Simulation summary

1. one CO molecule on free-standing monolayer h-BN with a four-atom hole (one N and its three neighbours) whose 6 rim atoms are replaced by O: rev-vdW-DF2 on r2SCAN+rVV10 geometries (remark: r2SCAN+rVV10 missed its lab check on the few such cases measured; partly strain, at r2SCAN+rVV10's lattice constant) relative energy of the membrane-crossing TS (free gas + sheet = 0) 0.75 eV, ΔE‡ for passage through the sheet from the physisorption well 0.91 eV
2. one CO molecule on freestanding N-doped porous graphene (pore of one missing six-atom ring, 6 substitutional N atoms at the rim): HSE06-D3(BJ) on r2SCAN+rVV10 geometries (remark: r2SCAN+rVV10 missed its lab check on the few such cases measured; partly strain, at r2SCAN+rVV10's lattice constant) relative energy of the membrane-crossing TS (free gas + sheet = 0) 0.22 eV, ΔE‡ for passage through the sheet from the physisorption well 0.42 eV